Q: What does r2SCAN+rVV10 give for triclinic C6H10Cu4I4N8S2 [P-1, No. 2]?
A: The energy cost of exfoliation per unit area (ΔE_exf) is 14.8 meV/Å^2, the exfoliation energy E_exf is 30 meV per atom and the ionization potential of the 2D sheet is 4.48 eV.

Task: estimate the r2SCAN with HSE06 band edges result for a Gd substitutional on Al in kappa-Al2O3 (4a (0.17, 0.03, 0)).
Answer: zero-phonon line (ZPL) for electron capture at q = +1 5.48 eV, relaxation energy for electron capture in charge state +1 1.51 eV, mean phonon energy ħω for electron capture at q = +1 74 meV, Huang–Rhys factor (lower bound) for electron capture in the +1 charge state 20.4, classical nonradiative multiphonon (NMP) barrier for electron capture in charge state +1 2.60 eV and photoluminescence peak energy for radiative recombination of a conduction-band electron with the defect in charge state +1 3.96 eV

Task: estimate the r2SCAN result for the random-alloy phase of TaxNb1−xGe2 (x = 0.722) [P6_222, No. 180].
Answer: E_f -0.23 eV/atom

Q: What does HSE06 give for the random-alloy phase of LuxBi1−xVO4 (x = 0.125) [I4_1/amd, No. 141]?
A: The calculated SOC-corrected band gap is 3.68 eV and the calculated Eg bowing factor is 0.93 eV.

Q: What does r2SCAN with HSE06 band edges give for a P vacancy defect in cubic ordered Ga0.25Al0.75P [P-43m, No. 215] (remark: further charges may be stable)?
A: The emission FWHM at room temperature for hole capture in charge state 0 is 0.42 eV.

Q: What does r2SCAN give for the (100) surface of Sr6Sc2Al4O15 [C2] (ending in O over O and Al, from the bulk band edges)?
A: The electron affinity is 1.92 eV.

Task: estimate the HSE06 result for an As–F defect pair (As_Ge–F_i) in Ge.
Answer: defect magnetic moment μ in the q = 0 state 0 μB

Q: What does r2SCAN+rVV10 give for the random-alloy phase of ZrxMo1−xS2 (x = 0.952) [P-3m1, No. 164]?
A: The E_f is -1.73 eV/atom.

Task: estimate the r2SCAN with HSE06 band edges result for the Ge self-interstitial in cubic Hf3GeO8 [P-43m, No. 215] (optimal growth conditions for forming the defect).
Answer: formation energy in the -2 charge state with the Fermi level at the valence band maximum 16.02 eV

Q: What does r2SCAN with HSE06 band edges give for a Zr substitutional on Bi in high-temperature monoclinic BiPO4?
A: The ε(+1/0) − Ev is 3.49 eV and the Ec − ε(+1/0) is 1.80 eV.

Task: estimate the r2SCAN result for the (100) surface plane of orthorhombic terbium manganese boride (Tb3MnB7) [Cmcm, No. 63] (terminated by Tb3MnB7 over Tb3MnB7).
Answer: workfunction 3.60 eV

Q: What does r2SCAN+U give for the random-alloy phase of GdVxAl1−xO3 (x = 0.125) [Pnma, No. 62]?
A: The E_f is -3.61 eV/atom.

Task: estimate the r2SCAN with HSE06 band edges result for interstitial H in monoclinic BaB2F8 [C2/m, No. 12] (optimal growth conditions for forming the defect).
Answer: formation energy in the +1 charge state with the Fermi level at the valence band maximum -3.45 eV, formation energy in the 0 charge state with the Fermi level at the valence band maximum 3.33 eV and formation energy in the -1 charge state with the Fermi level at the valence band maximum 8.95 eV

Task: estimate the r2SCAN with HSE06 band edges result for a Ga substitutional on Ge in monoclinic Al2Ge2O7 [C2/c, No. 15] (optimal growth conditions for forming the defect).
Answer: energy of defect formation with the Fermi level at the gap centre 0.93 eV

Q: What does r2SCAN give for the cubic ordered Ga0.875Al0.125P (100) surface [F-43m, No. 216] (terminated by half a layer of Ga over 4 P, from the bulk band edges)?
A: The electron affinity is 3.28 eV.

Q: What does r2SCAN give for a F–La defect pair (F_O–La_Hf) in orthorhombic hafnium oxide (HfO2) [Pca2_1, No. 29]?
A: The Eb (positive = bound) for (F_O–La_Hf)⁺¹ formed from F_O⁺¹ + La_Hf⁰ is 0.22 eV, the Eb (positive = bound) for (F_O–La_Hf)⁰ formed from F_O⁺¹ + La_Hf⁻¹ is 0.37 eV and the Eb (positive = bound) for (F_O–La_Hf)⁻² formed from F_O⁻¹ + La_Hf⁻¹ is 0.40 eV.

Task: estimate the r2SCAN+rVV10 result for TaIrSe4 [Pmn21].
Answer: E_f -0.75 eV/atom

Task: estimate the r2SCAN with HSE06 band edges result for a Ga vacancy defect in cubic ordered Ga0.25Al0.75As [P-43m, No. 215].
Answer: zero-phonon line (ZPL) for hole capture at q = -2 0.95 eV, reorganisation energy λ for hole capture by a centre of charge -2 0.15 eV, mean phonon energy of the q → q + 1 hole-capture transition with q = -2 22 meV, lower bound to the Huang-Rhys S factor for hole capture at a centre in charge state -2 6.8, classical hole capture barrier (q = -2) 1.09 eV and vertical emission energy for radiative hole capture by the -2 state 0.81 eV

Q: What does r2SCAN give for the cubic TiSiO4 (110) surface [F-43m, No. 216] (terminated by O over TiSiO2)?
A: The γ_surf is 1.30 J m⁻².

Q: What does r2SCAN give for a dilute Sr solute in Hf2Si [I4/mcm] (remark: it replaces Hf; with a chemical potential of -0.52 eV for the replaced atom)?
A: The solution energy referenced to the solute's elemental chemical potential is 3.49 eV.

Task: estimate the r2SCAN result for the (111) surface of B2 RhGa [Pm-3m] (ending in half a plane of Ga over Rh).
Answer: outward relaxation of surface Ga atoms relative to the slab center -0.18 angstrom

Q: What does r2SCAN+rVV10 give for monoclinic BiSbAs [C2/m, No. 12]?
A: The E_f is 0.01 eV/atom.

Task: estimate the HSE06 result for the triclinic NiCu4Si2S7 (-111) surface [P1, No. 1] (terminated by Si over S, from the bulk band edges).
Answer: electron affinity 3.32 eV

Q: What does r2SCAN+rVV10 give for the (100) surface plane of orthorhombic sodium cadmium antimonide (NaCdSb) [Pnma, No. 62] (terminated by Na over Cd)?
A: The average surface stress (fxx + fyy)/2 (positive in tension) is 0.0 N/m.

Task: estimate the r2SCAN+rVV10 result for the orthorhombic PdS2 (001) surface (terminated by S over Pd).
Answer: γ_surf 0.23 J m⁻²

Task: estimate the HSE06 result for the monoclinic C16H6O8Zn2 (10-1) surface [C2/c, No. 15] (terminated by O over CO and H, from the bulk band edges).
Answer: electron affinity 4.82 eV

Task: estimate the HSE06 result for trigonal lead iodide (PbI2) [P-3m1, No. 164].
Answer: calculated monolayer bandgap Eg 3.30 eV

Task: estimate the r2SCAN with HSE06 band edges result for N on O's site in orthorhombic Ba2SiO4 [Pnma] (site 4c at 0.49 0.25 0.58).
Answer: ε(+2/+1) − Ev 1.50 eV, Ec − ε(+2/+1) 4.92 eV, ε(+1/0) − Ev 1.61 eV, Ec − ε(+1/0) 4.81 eV, ε(0/−1) − Ev 2.72 eV and Ec − ε(0/−1) 3.70 eV

Task: estimate the HSE06 result for a Sb substitutional on Ge in orthorhombic Li2GeO3 [Cmc2_1, No. 36].
Answer: ε(+1/−1) − Ev 3.61 eV and Ec − ε(+1/−1) 2.06 eV

Task: estimate the r2SCAN+U result for the (010) surface plane of orthorhombic tantalum molybdenum oxide (TaMoO4) [Cmmm, No. 65] (terminated by O over TaMoO2).
Answer: local magnetic moment of the topmost Mo atoms 1.64 μB

Q: What does r2SCAN with HSE06 band edges give for interstitial H in monoclinic OsSbSe [P2_1/c, No. 14]?
A: The unpaired-electron count n_unp at a net charge of +1 is 0.00, the unpaired-electron count n_unp at a net charge of 0 is 1 and the unpaired-electron count n_unp at a net charge of -1 is 0.00.

Q: What does DD-RSH-CAM give for interstitial H in triclinic Mg2B2O5?
A: The ε(+1/−1) − Ev is 6.19 eV and the Ec − ε(+1/−1) is 3.52 eV.